Simulation summary

r2SCAN+U+rVV10 run on RbNiWCl₆ (P-6m2, #187) finished: volume = 28.1 Å^3/atom
r2SCAN+D3 run on Eu₂Bi₂S₅ (P-3m1, #164) finished: density = 6.31 g/cc, electronic density of states at the Fermi level N(E_F) = 0.18 per eV per atom